## diamond cubic silicon [Fd-3m], substitutional Rh dopant, uncharged, spin magnetic moment 1 μ_B
HSE06 (partly with r2SCAN force constants) + T-matrix results
remark: not checked against measurements; leaves out scattering by the defect's spin or reorientation; rough, as its electronic state depends on the k-points
f_res,min from the phonon scattering phase shifts, sharp or broad resonance: 1.4 THz

## beta-silicon nitride [P63/m], Li incorporated on the Si sublattice, q = -3
HSE06 (partly with r2SCAN force constants) + T-matrix results
remark: not checked against measurements; the defect's scattering is probably a little low; a charged defect's resonance can depend on the cell's size; this method makes the pure crystal's conductivity far too high
f_res,min from the phonon scattering phase shifts, sharp or broad resonance: 6.9 THz

## rock-salt magnesium oxide, As interstitial, q = +3
PBEsol (partly with r2SCAN force constants) + T-matrix results
remark: not checked against measurements; the defect's scattering is probably a little low; a charged defect's resonance can depend on the cell's size
f_res,min from the phonon scattering phase shifts, sharp or broad resonance: 4.0 THz